Calculated properties

Calculations on the etch step (*Si)2(*SiH)Si(OH) + H2O(g) + NH3(g) → (*Si)(*SiH)Si(OH)2 + *SiH + NH3(g) (H2O breaking the Si-Si back bond, with NH3 as the proton's relay) on Si(100)-(2×1):H with one H per dimer atom (A_cell = 1.18 nm²) with HSE06-D3(BJ)//r²SCAN+rVV10 with a ωB97M-V cluster correction (remark: r2SCAN+rVV10 missed its lab check on barriers; a higher saddle may lie on the way; the saddle covers only a later part of the step; the saddle covers only part of the step) yield a reverse barrier height measured from the adsorbed product state of 1.53 eV.